Compound & Symmetry & Method & Result \\
\hline
Mn$_3$SiO$_5$ & C2/m, #12 & r2SCAN+U & E$_{form}$ -2.2 eV/atom \\
ScLiO$_2$ & I4$_1$/amd, #141 & HSE06 & theoretical E$_g$ 5.8 eV \\
Cu$_2$YbSi$_2$ & I4/mmm, #139 & r2SCAN & density ρ 7.63 g/cm³; crystal binding energy relative to isolated atoms 4.37 eV/atom; N(E$_F$) 0.52 per eV per atom \\
GaCr$_3$ & Pm$\bar{3}$n, #223 & PBE & density ρ 7.74 g/cm³; signed distance to the hull of all other phases (positive above) 10 meV atom⁻¹; crystal binding energy relative to isolated atoms 3.78 eV/atom; N(E$_F$) 0.71 per eV per atom \\
Li2VN2 & Ibam & r2SCAN & E$_{form}$ -1.0 eV/atom \\
TaNbOs & Cmmm & r2SCAN & E$_{form}$ -0.3 eV/atom \\
ZrNa$_2$I$_6$ & Fd$\bar{3}$m, #227 & PBE & E$_{form}$ -1.1 eV/atom \\
MgSiF$_6$ & I4/m, #87 & HSE06 & volume per atom 12 Å³ per atom \\